We ran SCAN on HfN in No. 194 (on the lattice of NbN) and found that its density of states within about 0.2 eV of the Fermi level is 0.304 states/eV per atom and its mean Fermi velocity is 5.523 10⁵ m/s. We ran GGA-PBEsol on MoSi2-type Ti₂Pd and found that its density of states within about 0.2 eV of the Fermi level is 0.619 states/eV per atom and its mean Fermi velocity is 4.247 10⁵ m/s. We ran r²SCAN on MgRh2In in Fm-3m and found that its density of states within about 0.2 eV of the Fermi level is 0.321 states/eV per atom, its mean Fermi velocity is 7.227 10⁵ m/s, its Drude plasma energy (mean over directions) is 5.588 eV and its resistivity times mean free path, ρλ (mean over directions) is 12.57 10⁻¹⁶ Ω m². When Mn₂FeNi in No. 25 is calculated with AM05, the density of states within about 0.2 eV of the Fermi level is 1.167 states/eV per atom and the mean Fermi velocity is 2.173 10⁵ m/s. We ran r2SCAN+rVV10+SOC on CoSn2 in Fm-3m (-0.5% biaxial strain in the (001) plane) and found that its density of states within about 0.2 eV of the Fermi level is 0.531 states/eV per atom, its mean Fermi velocity is 5.978 10⁵ m/s, its energy relative to the unstrained cell is 0.632 meV/atom and its mean in-plane stress, positive in tension is -1.008 GPa. We ran GGA-PBEsol on Heusler YCu2In in Fm-3m and found that its density of states within about 0.2 eV of the Fermi level is 0.346 states/eV per atom and its mean Fermi velocity is 6.579 10⁵ m/s. When Ti₆Al₂C in No. 123 is calculated with HISS, the density of states within about 0.2 eV of the Fermi level is 0.563 states/eV per atom. We ran TM on NbRuPt2 in P4/mmm and found that its density of states within about 0.2 eV of the Fermi level is 0.628 states/eV per atom and its mean Fermi velocity is 3.879 10⁵ m/s.